{"compound": "Rb2NaInP2", "space_group": "Ibam", "method": "r²SCAN+rVV10", "band centre from the valence band top (filled shells, P 3p) [eV]": -1.26}
{"compound": "CsBiSiS4", "space_group": "P21/c", "method": "r²SCAN+rVV10", "gap slope with pressure [meV/GPa]": -107, "calculated gap slope with log volume [eV]": 2.17, "calculated least direct gap slope with log volume [eV]": 2.45, "hydrostatic bulk modulus [GPa]": 20.3}
{"compound": "SbBO3", "space_group": "P-1", "method": "r²SCAN+rVV10 shifted to the HSE06 gap", "refractive index at long wavelengths": 1.96, "electronic permittivity": 3.83, "refractive index at 589 nm": 2.01, "birefringence at long wavelengths": 0.153, "birefringence at 589 nm": 0.181, "Abbe number": 26}
{"compound": "NbRuB3", "space_group": "Cmcm", "method": "DFT (r2SCAN)", "mean Bader charge (Nb) [e]": 1.49, "mean Bader charge (Ru) [e]": 0.06, "mean Bader charge (B) [e]": -0.51}
{"compound": "CaIrP", "space_group": "Pmc21", "method": "DFT (r2SCAN)", "electrons per atom (filled shells, Ir 5d)": 8.2, "band centre from the Fermi level (filled shells, Ir 5d) [eV]": -2.88, "electrons per atom (filled shells, P 3p)": 3.9, "band centre from the Fermi level (filled shells, P 3p) [eV]": -4.08}
{"compound": "C12H13NO3RuSi", "space_group": "P-1", "method": "r²SCAN+rVV10", "hole mass (at 3° from c) [m_e]": 5.7, "hole mass (at 23° from [11−1]) [m_e]": 28, "hole mass (at 20° from [1−10]) [m_e]": 46}
{"compound": "TlAgMnCl6", "space_group": "P312", "method": "r²SCAN+U+rVV10 shifted to the HSE06 gap", "refractive index at 589 nm (across c)": 2.64, "refractive index at 589 nm (along c)": 3.03}
{"compound": "GaGeV8S16", "space_group": "P-4m2", "method": "DFT (r2SCAN)", "electrons per atom (filled shells, Ga 4s)": 1.0, "band centre from the valence band top (filled shells, Ga 4s) [eV]": -8.61, "electrons per atom (filled shells, Ga 4p)": 1.7, "electrons per atom (filled shells, Ge 4s)": 1.3, "band centre from the valence band top (filled shells, Ge 4s) [eV]": -11.07, "electrons per atom (filled shells, Ge 4p)": 2.1}
{"compound": "Sr2Cr2O5N", "space_group": "P4/mmm", "method": "r²SCAN+U", "mean Bader basin volume (Sr) [Å³]": 14.7, "mean Bader basin volume (Cr) [Å³]": 6.7, "mean Bader basin volume (O) [Å³]": 11.6, "mean Bader basin volume (N) [Å³]": 11.2}
{"compound": "Ba2Fe4CP3", "space_group": "Amm2", "method": "DFT (r2SCAN)", "mean Bader basin volume (Ba) [Å³]": 25.3, "mean Bader basin volume (Fe) [Å³]": 11.6, "mean Bader basin volume (C) [Å³]": 15.4, "mean Bader basin volume (P) [Å³]": 22.1}
{"compound": "La6AlGe2", "space_group": "Immm", "method": "DFT (r2SCAN)", "shear modulus [GPa]": 24.7, "Young's modulus [GPa]": 61.8, "Poisson ratio": 0.25, "density [g/cm³]": 5.94, "hydrostatic bulk modulus [GPa]": 41.0, "universal anisotropy index": 0.04}
{"compound": "Nb2Ni3Ir3", "space_group": "Pmmm", "method": "DFT (r2SCAN)", "permittivity at 633 nm (ε1)": 9.5, "permittivity at 633 nm (ε2)": 47}
{"compound": "KMnGa2(PO4)3·2H2O", "space_group": "C2/c", "method": "r²SCAN+U", "electrons per atom (filled shells, Ga 4p)": 0.8, "band centre from the valence band top (filled shells, Ga 4p) [eV]": -6.33, "electrons per atom (filled shells, H 1s)": 0.4, "band centre from the valence band top (filled shells, H 1s) [eV]": -7.91, "electrons per atom (filled shells, P 3p)": 1.1, "band centre from the valence band top (filled shells, P 3p) [eV]": -6.24}
{"compound": "RbCuCl2", "space_group": "R-3m", "method": "r²SCAN+rVV10", "remark": "elastically unstable", "density [g/cm³]": 2.35}
{"compound": "V2GeN", "space_group": "R-3m", "method": "DFT (r2SCAN)", "Neel temperature [K]": 791, "mean field temperature [K]": 1050, "Curie Weiss temperature [K]": -594, "magnon bandwidth [meV]": 423, "fastest magnon speed [km/s]": 140, "slowest magnon speed [km/s]": 72}
{"compound": "Ir3Te2Se6", "space_group": "R-3", "method": "DFT (r2SCAN)", "electrons per atom (filled shells, Se 4p)": 4.2, "band centre from the Fermi level (filled shells, Se 4p) [eV]": -4.47}
{"compound": "RbCuPaSe3", "space_group": "Cmcm", "method": "r²SCAN+rVV10", "energy of formation [eV per atom]": -1.37}
{"compound": "SmCuSi", "space_group": "P63/mmc", "method": "DFT (r2SCAN)", "elastic constant (C11) [GPa]": 199, "elastic constant (C12) [GPa]": 48.4, "elastic constant (C13) [GPa]": 75.7, "elastic constant (C33) [GPa]": 106, "elastic constant (C44) [GPa]": 57.6}
{"compound": "YMgPt2Ga4", "space_group": "Amm2", "method": "DFT (r2SCAN)", "elastic constant (C44) [GPa]": 35.1, "elastic constant (C55) [GPa]": 57.6, "elastic constant (C66) [GPa]": 75.6}
{"compound": "half-Heusler YPdSb", "space_group": "F-43m", "method": "DFT (r2SCAN)", "electrons per atom (filled shells, Sb 5p)": 3.8, "band centre from the valence band top (filled shells, Sb 5p) [eV]": -3.21}
{"compound": "Y6PtAg5", "space_group": "Cmmm", "method": "DFT (r2SCAN)", "colour CIELAB (L*)": 71, "colour CIELAB (a*)": 4, "colour CIELAB (b*)": 11, "colour CIELAB (C*)": 12}
{"compound": "Mg5In", "space_group": "Amm2", "method": "DFT (r2SCAN)", "volume [Å³ per atom]": 22.6}
{"compound": "Cu3Ti3NbO12", "space_group": "R-3", "method": "DFT (r2SCAN)", "resistivity times mean free path along worst axis [×10⁻¹⁶ Ω m²]": 108}
{"compound": "Sc4Sb3As", "space_group": "Cmmm", "method": "DFT (r2SCAN)", "states at the Fermi level [per eV per atom]": 0.14}